{"compound": "Ta2WMoS8", "space_group": "No. 156", "system": "arsenic atom occupying a sulfur lattice site (As(S)) (site 6 of 8), 1 in 32", "method": "r2SCAN+D3(BJ)", "cell parameter a [angstrom]": 3.254, "lattice parameter c [angstrom]": 24.54, "mean dopant-site bond length (CN = 3) [angstrom]": 2.542, "ΔV/V (per-atom volumes) [%]": 0.338}
{"compound": "Mg3Nb6O11", "space_group": "P-3m1", "system": "Zr substituting for Nb, 1 in 12", "method": "r2SCAN", "cell parameter a [angstrom]": 6.067, "lattice parameter c [angstrom]": 7.497, "mean dopant-site bond length (CN = 5) [angstrom]": 2.158, "ΔV/V (per-atom volumes) [%]": 0.658}
{"compound": "Mn6FeCo5", "space_group": "No. 71", "method": "PBEsol", "cell parameter a [angstrom]": 3.965, "length of lattice vector b [angstrom]": 5.603, "lattice parameter c [angstrom]": 11.90, "calculated density [g/cm^3]": 8.547, "average nearest-neighbor distance [angstrom]": 2.422, "smallest interatomic separation [angstrom]": 2.418}
{"compound": "Fe2AlGe", "space_group": "No. 225", "method": "r2SCAN", "cell parameter a [angstrom]": 5.660}